Computed values

SrLaAu3 in No. 63 by DFT (r2SCAN) => density of states N(E) averaged over approximately E_F ± 0.2 eV 0.510 states/eV per atom
MgHf2C in R-3m, (11-20) surface, 6.5 Å film by DFT (PBEsol) => density of states N(E) averaged over approximately E_F ± 0.2 eV 0.856 states/eV per atom